Crystal	Space group	Case	Functional	Remark	Substitution energy [eV]
InVP2I2	P-6m2	Te-for-I substitution, site fraction 1/8	PBE+D3(BJ)	-	1.0
wurtzite InN	P63mc	Cd substituting for In, 1 in 18	revPBE	doubtful: it includes the strain energy of another functional's geometry	2.1
Cd3SSeTe	P3m1	P-for-Te substitution, site fraction 1/4	DFT-PBEsol	-	1.1
HfTiN2	P-6m2	W-for-Ti substitution, site fraction 1/9	optB88-vdW	doubtful: it includes the strain energy of another functional's geometry	3.0
B3 hafnium mononitride	-	O-for-N substitution, site fraction 1/16	DFT-PBEsol	-	-1.3
GeSi2N4	Pm	B-for-Ge substitution (site 1 of 2), site fraction 1/4	DFT-PBEsol	-	0.2
Ca2InN	P21/m	O substituting for N, 1 in 8	DFT-r2SCAN	-	-4.5
Ge2STe	Cm	Cu-for-Ge substitution (site 4 of 4), site fraction 1/16	RPBE	doubtful: it includes the strain energy of another functional's geometry	0.4
PbSiC2	P-4m2	Ge substituting for Si, 1 in 8	vdW-DF2	doubtful: it includes the strain energy of another functional's geometry	1.3
Zr6FeTe2	P31m	Br-for-Te substitution, site fraction 1/6	PET-MAD-S 1.6 (machine-learned potential)	-	1.5
GaInP2	C2/m	As-for-P substitution, site fraction 1/18	SevenNet-l3i5 (machine-learned potential)	-	-0.9
NbPt2Si3	Pmc21	Ta-for-Nb substitution, site fraction 1/4	optB88-vdW	doubtful: it includes the strain energy of another functional's geometry	0.3
IrPd2	P-3m1	Cu substituting for Ir, 1 in 9	MACE-MPA-0 (machine-learned potential)	-	-0.2
Re4As6S3	R3m	Nb substituting for Re (next to 3 As, 3 Re and 3 S), 1 in 8	DFT-PBE	doubtful: it includes the strain energy of another functional's geometry	-0.4
Ge7C	P3m1	In-for-Ge substitution (site 5 of 7), site fraction 1/28	DFT-PBEsol	-	1.0
TiMoS2Te2	P3m1	Ga substituting for Ti, 1 in 4	DFT (LDA)	doubtful: it includes the strain energy of another functional's geometry	2.3
In3GaBr3	Pm-3m	Ge-for-Ga substitution, site fraction 1/4	DFT (LDA)	-	-0.2
HfSn3S7Se	Pm	In-for-Sn substitution (site 3 of 3), site fraction 1/6	DFT (LDA)	doubtful: it includes the strain energy of another functional's geometry	0.4
In3GaSe3S	P3m1	Hg-for-In substitution (site 2 of 3), site fraction 1/12	PET-OMat-S+D3(BJ) (machine-learned potential)	-	1.0
CsBa2PI2	P-6m2	S-for-I substitution, site fraction 1/8	DFT (LDA)	-	1.2
WMoSe2Te2	P3m1	Cr-for-W substitution, site fraction 1/4	vdW-DF-cx	doubtful: it includes the strain energy of another functional's geometry	0.2
SrMn2O4	C2/c	Zn-for-Mn substitution (site 1 of 2), site fraction 1/8	DFT-PBE	-	2.1
CsOs2O6	I41/amd	Sr-for-Cs substitution, site fraction 1/4	DFT-r2SCAN	doubtful: it includes the strain energy of another functional's geometry	-1.8
Ga3Al2N5	I-4m2	Si-for-Ga substitution (site 2 of 2), site fraction 1/15	DFT (LDA)	doubtful: it includes the strain energy of another functional's geometry	0.1
ZrTa4C5	R-3m	Mo substituting for Zr, 1 in 4	rev-vdW-DF2	doubtful: it includes the strain energy of another functional's geometry	2.2
InGa2AlO6	R3	Zn-for-In substitution, site fraction 1/4	RPBE	doubtful: it includes the strain energy of another functional's geometry	1.7
In5GaN6	Pmm2	Se-for-N substitution (site 2 of 4), site fraction 1/12	DFT-PBE	-	0.4
C15 Laves phase BaPd2	Fd-3m	Pt substituting for Pd, 1 in 16	MACE-MPA-0 (machine-learned potential)	-	-0.3
CdZnSe2	P3m1	Te-for-Se substitution (next to 3 Cd and 1 Zn), site fraction 1/18	SevenNet-0 (machine-learned potential)	-	0.6
InScGa2O6	R3	Al-for-Sc substitution, site fraction 1/4	DFT-PBEsol	-	1.6
Zr2Ta5C7	C2/m	P-for-C substitution (site 3 of 4), site fraction 1/21	DFT-r2SCAN	-	1.6
ThCr2Si2-type YIr2Si2	-	Ge-for-Si substitution, site fraction 1/10	PET-OMat-S (machine-learned potential)	-	0.8